transition state of the gas-phase protolysis Mo(CH2CHCH2)Cp(CO)2 + HCl → MoCpCl(CO)2 + CH3CHCH2, step 2 of the 2-step singlet mechanism; ωB97X-D3(BJ); r(H–C) for the bond made in the reaction: 1.16 Å; H–C Mayer BO (bond made in the reaction): 0.72
product complex of the gas-phase reaction Ru(dmpd)2 + Si(NH2)4 → Ru(NHSi(NH2)3)(dmpd) + Hdmpd, singlet; second reactant: a molecular model of an amino group; surface modeled: silicon nitride; Hdmpd: 2,4-dimethyl-1,3-pentadiene, dmpd: 2,4-dimethylpentadienyl; ωB97X-D3(BJ); r(H–C) for the bond made in the reaction: 1.10 Å; H–C Mayer BO (bond made in the reaction): 0.94
gas-phase reaction RuCp2 + C6H5OH → Ru(OC6H5)Cp + CpH, second reactant: a molecular model of a phenolic hydroxyl; surface modeled: an oxidised carbon mask, or a resist; ωB97X-D3(BJ); H–C internuclear separation for the new bond in the second-listed product: 1.11 Å; Mayer's bond order for the new hydrogen-carbon bond in the second-listed product: 0.92
reactant complex of the gas-phase protolysis Ir(MeCp)(chd) + HCOOH → Ir(HCOO)(chd) + MeCpH, singlet; MeCpH: 1-methylcyclopentadiene, chd: 1,3-cyclohexadiene; ωB97X-D3(BJ); r(H–C) for the bond made in the reaction: 2.62 Å; H–C Mayer BO (bond made in the reaction): 0.03
the transition state of the gas-phase protolysis Zn(C2H5)2 + (CH3)2NNH2 → Zn(CH3N(CH3)NH)(C2H5) + C2H6, singlet path; ωB97X-D3(BJ); length of the forming H–C bond: 1.45 Å; Mayer bond order of the forming H-C bond: 0.47
transition state of the gas-phase reaction Al(CH3CH(CH3)O)(CH3)2 + SiF(OH)(OSiH3)2 → Al(OSiF(OSiH3)2)(CH3CH(CH3)O)(CH3) + CH4, singlet path; second reactant: a molecular model of a silanol beside a fluoride; surface modeled: silica; ωB97X-D3(BJ); length of the forming H–C bond: 1.52 Å; Mayer bond order of the forming H-C bond: 0.36
the reactant complex of the gas-phase protolysis WH2Cp2 + HI → WH2CpI + CpH, singlet; ωB97X-D3(BJ); r(H–C) for the bond made in the reaction: 2.71 Å; H–C Mayer BO (bond made in the reaction): 0.00
gas-phase reaction CH3CH2OH + Si(CH3)(OSiH3)3 → CH4 + Si(OSiH3)3(OCH2CH3), second reactant: a molecular model of a methyl; surface modeled: a low-k organosilicate; ωB97X-D3(BJ); length of the newly formed H–C bond in the first product: 1.10 Å; Mayer bond order (MBO) of the newly formed H–C bond in the first product: 1.00; Si–O internuclear separation for the new bond in the second-listed product: 1.63 Å; Mayer's bond order for the new silicon-oxygen bond in the second-listed product: 1.22; Hirshfeld charge q(Si) at the reaction site of product 2: 0.60 e
transition state of the gas-phase protolysis Rh(CH2CHCH2)3 + HN(CH3)2 → Rh(CH2CHCH2)2(N(CH3)2) + CH3CHCH2, singlet-state reaction; ωB97X-D3(BJ); length of the forming H–C bond: 1.32 Å; Mayer bond order of the forming H-C bond: 0.67
the product complex of the gas-phase protolysis Co(CH2CHCH2)(CO)3 + HCOOH → Co(HCOO)(CO)3 + CH3CHCH2, singlet; ωB97X-D3(BJ); r(H–C) for the bond made in the reaction: 1.10 Å; H–C Mayer BO (bond made in the reaction): 0.96
transition state of the gas-phase protolysis Ru(EtCp)(dmpd) + HCl → Ru(EtCp)Cl + Hdmpd, singlet path, step 1 of 2; Hdmpd: 2,4-dimethyl-1,3-pentadiene, dmpd: 2,4-dimethylpentadienyl; ωB97X-D3(BJ); r(H–C) for the bond made in the reaction: 1.36 Å; H–C Mayer BO (bond made in the reaction): 0.42
the transition state of the gas-phase protolysis Pt(MeCp)(CH3)3 + HN(CH3)2 → Pt(N(CH3)2)(MeCp)(CH3)2 + CH4, singlet path; ωB97X-D3(BJ); length of the forming H–C bond: 1.37 Å; Mayer bond order of the forming H-C bond: 0.53
transition state of the gas-phase reaction Ru(EtCp)2 + C6H5OH → Ru(OC6H5)(EtCp) + EtCpH, singlet path; second reactant: a molecular model of a phenolic hydroxyl; surface modeled: an oxidised carbon mask, or a resist; EtCpH: 1-ethylcyclopentadiene; ωB97X-D3(BJ); length of the forming H–C bond: 1.32 Å; Mayer bond order of the forming H-C bond: 0.57
transition state of the gas-phase reaction Ru(C2H5)Cp(CO)2 + Si(NH2)4 → Ru(NHSi(NH2)3)(C2H5)(CO)2 + CpH, singlet path; second reactant: a molecular model of an amino group; surface modeled: silicon nitride; ωB97X-D3(BJ) (remark: another of the model's groups binds in the highest saddle, which may lie too low); length of the forming H–C bond: 1.31 Å; Mayer bond order of the forming H-C bond: 0.59
transition state of the gas-phase reaction Ru(C2H5)Cp(CO)2 + SiH3OH → Ru(OSiH3)Cp(CO)2 + C2H6, singlet path; second reactant: a molecular model of a lone silanol, in its smallest model; surface modeled: silica; ωB97X-D3(BJ); length of the forming H–C bond: 1.48 Å; Mayer bond order of the forming H-C bond: 0.38
reactant complex of the gas-phase reaction Ru(EtCp)(dmpd) + C6H5OH → Ru(OC6H5)(EtCp) + Hdmpd, singlet; second reactant: a molecular model of a phenolic hydroxyl; surface modeled: an oxidised carbon mask, or a resist; Hdmpd: 2,4-dimethyl-1,3-pentadiene, dmpd: 2,4-dimethylpentadienyl; ωB97X-D3(BJ); r(H–C) for the bond made in the reaction: 2.41 Å; H–C Mayer BO (bond made in the reaction): 0.03